According to DFT (r2SCAN), monoclinic CeGe₂O₆ (C2/c) has a cell volume per atom of 15.5 Å^3/atom.